{"formula": "anti-CdI2-type Ti2O", "sg": "P-3m1", "case": "(10-10) face, film thickness 10.3 Å", "xc": "LDA", "density of states within about 0.2 eV of the Fermi level [states/eV per atom]": 1.198}
{"formula": "In3P2As", "sg": "C222_1", "xc": "PBE", "remark": "doubtful: the gap is so narrow that the bands may be crossed or inverted", "theoretical band gap [eV]": 0.1}